1. Rh (Fm-3m), free-standing 0.43 nm diameter [111] nanowire, 7 atoms per repeat: r2SCAN (remark: not checked against measurements; magnetic here, unlike the bulk, perhaps spuriously) excess energy with respect to bulk at 0 K 2.160 eV/atom, (E − E_bulk)/A at 0 K (A the nominal surface area) 2.71 J m⁻²
2. Ti(OH)4(H2O)2 + C4H7NO4 = Ti(C4H6NO4)(OH)3(H2O) + 2 H2O (aqueous), ligand, in any protonation state: L-aspartate: ωB97M-V/SMD//B3LYP-D4 with 12 explicit outer waters plus a DLPNO-CCSD(T) correction found without them (remark: not checked against measurements, and ωB97M-V/SMD's mean absolute error on binding constants is 1.8 log units) logarithmic equilibrium constant log K at 25 °C 7.6
3. cubic Sc2O3 (Ia-3), B on Sc's site, on the 24d site with 6 O neighbours at a mean 2.12 Å, in the growth that favours it most, with chemical potentials relative to the elements of -0.15 eV for B and -3.1 eV for Sc: r2SCAN with HSE06 band edges + a polaron self-interaction correction (remark: not checked against measurements) charge-state +1 formation energy (E_F at the VB maximum) 1.00 eV
4. wurtzite GaN (P63mc), F on N's site, net spin 1 μB at charge +1 and 0 μB at charge 0: HSE06 (remark: one charge is never the lowest (negative U); such barriers missed their lab check, and real ones can be far lower) electron capture barrier E_b (classical, CCD, initial charge state q = +1) 0.02 eV, ΔE_b for e⁻ capture (Marcus), initial charge state +1 0.03 eV, classical hole capture barrier at charge 0 from the configuration coordinate diagram 0.45 eV, activation barrier for capture of a hole at charge 0, Marcus model 0.45 eV
5. oxidation of the Ge–Si bond in GeH2(SiH3)-SiH3 (a cluster model of SiGe) by aqueous H2O2 in the presence of NH3, stepwise oxidation by 1 molar preassociated etchant with 3 added explicit waters: r2SCAN-D4/SMD//B3LYP-D4 (remark: this method missed its lab check; the vibrations don't confirm a saddle) Gibbs energy of the third transition state relative to the separated reactants (Ge-O forms, O-O breaks and 2 H transfers, 25 °C) 76.4 kJ/mol
6. orthorhombic Hf0.5Zr0.5O2(100) slab supported on non-crystalline SiO2, O atom (bonded to 1 Si at 1.68 Å, 1 Zr at 2.06 Å and 1 Hf at 2.26 Å; 2.1 Å from the defect's centre; 0.1 Å into the amorphous SiO2 from the interface) at an O vacancy (charge -1; spin moment 1 μB; 0.3 Å into the orthorhombic Hf0.5Zr0.5O2 from the interface) in a stack: HSE06 ΔSCF (remark: atoms' shifts narrowly missed their lab check; one small model of the interface; the alloy is an ordered stand-in; the mean of any spin-split line) defect-induced shift in the O 1s binding energy of the same atom -0.93 eV
7. one added water molecule (whole or as two hydroxyls) in amorphous In-Zn oxide (In:Zn = 5:1), mean over sites next to voids: r2SCAN (remark: a learned potential made the glass; not checked against measurements, and a related check on crystals missed) energy of two hydroxyls relative to the intact molecule -0.67 eV
8. a free-standing (111) film of 5 cation layers cut from monoclinic (P21/c) ZrO2, at -3% biaxial strain, bare: one-shot HSE06 on r2SCAN+rVV10 orbitals and geometries (remark: not checked against measurements) surface energy γ (mean of both faces, relative to the equally strained crystal) 1.11 J m⁻², energy above the unstrained bulk P21/c phase 392.8 meV per cation, total energy of the uncleaved crystal at matching strain relative to that of undeformed monoclinic bulk (space group P21/c) 69.9 meV per cation
9. the gas-phase dissociation SiH2(OH)2 → SiH(OH)2 + H: ωB97M-V//ωB97X-D3(BJ) (remark: not checked against measurements) ΔE_diss(0 K) 4.05 eV
10. two-dimensional SnSe monolayer with the SnS-type lattice, subjected to -4% biaxial strain, after structural optimization of a polar input geometry: r2SCAN+rVV10 (remark: not checked against measurements) armchair lattice parameter a_ac 4.302 Å, lattice constant along the zigzag direction 4.009 Å, thickness between the outermost atomic planes 3.20 Å, ferroelectric displacement of the metal atoms in the armchair direction 0.253 Å, in-plane 2D polarization 247 pC/m, Z_eff per metal atom over its polar displacement 5.3 e
11. the aqueous equilibrium [Ni(H2O)6]²⁺ + F⁻ ⇌ [NiF(H2O)5]⁺ + H2O: PBE0-D3(BJ)/SMD//B3LYP-D4 with no outer waters (remark: the same calculation in ωB97M-V/SMD missed its lab check; the method's mean absolute error on like measurements is 8.8 log units) decadic logarithm of the complexation constant at 25 °C 12.9
12. hydroxylated α-quartz SiO2(0001) surface with a geminal silanol density of 9.7 OH/nm², etch step (*O)2SiF(OH) + HF(g) + H2O(g) → (*O)SiF2(OH) + *OH + H2O(g) (HF breaking the Si-O back bond, with H2O as the proton's relay), in-plane supercell area: 1.44 nm2: ωB97M-V//r2SCAN+rVV10 with a CCSD(T) cluster correction (remark: not checked against measurements) joint adsorption energy of both molecules prior to reaction, with negative values for bound states -0.90 eV, overall reaction energy, separated reactants to separated products 0.34 eV, energy of the adsorbed products relative to the separated reactants, before desorption -0.18 eV
13. As in place of one Ta atom 4.0 Å below the Al-terminated Al3Ta(110) surface, As relaxes off the site: rev-vdW-DF2 h_As above the clean-surface top atomic plane -2.72 Å, distance of As from the ideal lattice position 1.26 Å, shortest As–Al distance 2.58 Å, shortest As–Ta distance 3.01 Å, As Bader charge -1.48 e, largest atomic displacement in the host lattice 0.92 Å
14. TiSi2 (titanium disilicide) (Fddd, No. 70), randomly distributed O interstitials, N_defects/N_sites = 2.9/100: PBEsol (remark: the interstitials may not be on their most stable site) root-mean-square displacement of atoms from their ideal lattice positions 0.13 Å, largest principal strain against the perfect crystal at equal volume (in any cell, uncertain by up to 2 points) 0.5 %, average number of Si neighbors per interstitial atom 2
15. 4-atom palladium cluster supported on bare β-Mo2N(001), lowest-energy geometry found, no chemical reaction with the support: r2SCAN+rVV10 (remark: this method missed its lab check; the slab's magnetism may be an artefact) energy released per atom when isolated adatoms aggregate into the cluster (positive if exothermic) -0.03 eV, single-atom removal energy, referenced to an isolated adatom on the surface 0.39 eV, per-atom atomization energy of the supported cluster, to free atoms and the bare surface 4.36 eV
16. rutile titanium dioxide, V(O), charge 0, spin 1, about C1 symmetry, nucleus: O with 3 Ti at 1.87 to 2.00 Å, 4.04 Å from the atom with the most spin: r2SCAN on HSE06 geometries (remark: in a test radical the isotropic part was over 25% off the all-electron value) ¹⁷O A_iso 2.44 MHz, oxygen-17 anisotropic hyperfine constant b, defined by A∥ = a + 2b -1.27 MHz
17. amorphous In-Ga-Zn-O (In:Ga:Zn = 4:2:3), Ga atom (bonded to 5 O; 3.87 Å from the defect) at an O vacancy holding two H (charge 0; as two H on metals; the missing O was bonded to 3 In and 1 Zn; nearest metals Zn at 2.1 Å, In at 2.2 Å, In at 2.3 Å, In at 2.5 Å and Zn at 3.1 Å): r2SCAN (remark: not checked against measurements; a learned potential made the glass; with the core hole its sign may differ) Ga 1s BE shift (initial state only) vs. mean Ga BE of the defect-free film -0.04 eV, initial-state Ga 1s core-level binding energy shift relative to the same atom in the defect-free structure 0.15 eV
18. amorphous In-Ga-Zn-O (In:Ga:Zn = 1:1:2), O atom (bonded to 1 In, 1 Ga and 1 Zn; 3.31 Å from the defect) at interstitial H (charge -1; as H on metal; nearest metals Zn at 1.8 Å, In at 1.9 Å, Zn at 2.9 Å, Ga at 3.0 Å and Zn at 3.2 Å): HSE06 on r2SCAN geometries (remark: such values missed their lab check; a learned potential made the glass; usually not the lowest form at this charge) ¹⁷O quadrupole coupling C_Q (eQV_zz/h) 4.95 MHz
19. gas-phase dissociation InMe2(StBu) → InMe(StBu) + CH3: r2SCAN-D4//ωB97X-D3(BJ) (remark: not checked against measurements) ΔE_diss(0 K) 2.36 eV
20. AuCu3 (Pm-3m, No. 221), (111) APB, rigid-body shift (1/2)[1-10]: LDA on r2SCAN geometries (remark: the same calculation in r2SCAN missed its lab check) fault energy per unit area 113 mJ/m²
21. 3C-silicon carbide (F-43m, No. 216), O(C)–C(Si) center, lowest-energy configuration for each charge state: DD-r2SCAN (remark: not checked against measurements) lowest principal value of the elastic dipole tensor for q = +1, E_F = E_VBM (positive = expansive) -21.5 eV, intermediate principal component of the defect elastic dipole in charge state +1, Fermi energy at the valence-band maximum, positive for a defect that expands the host -21.5 eV, highest elastic dipole principal value for the defect with charge +1, Fermi level at the top of the valence band (expansion positive) 7.0 eV
22. CoSi2 (cobalt disilicide) (Fm-3m, No. 225), C1 (fluorite) structure, pulled along [100] with a hydrostatic tensile preload held at 2 GPa, other stresses relaxed, stress and strain net of the preload: r2SCAN (remark: run without spin, though a magnetic state lies lower at the highest stress; past the first instability in r2SCAN) volume change at 60% tensile strain 30.0 %, volume change at 62.5% tensile strain 31.7 %, volume change at 65% tensile strain 33.4 %
23. the gas-phase oxidative addition Ni(CO)3 + CH3OH → NiH(CH3O)(CO)3: ωB97M-V//ωB97X-D3(BJ) (remark: this method missed its lab check on activation energies; a far lower saddle may exist) ΔH‡(298 K) relative to separated reactants on the singlet surface 171.2 kJ mol⁻¹
24. magnesium at the Σ13 (320)[001] symmetric tilt boundary of face-centered cubic Cu, one impurity atom per 0.69 nm²: RPBE (remark: only its sign in r2SCAN was checked against measurements) change in ideal work of separation per segregant atom, Rice-Wang thermodynamic model, segregant remaining at its as-fractured site (negative if embrittling) 0.07 eV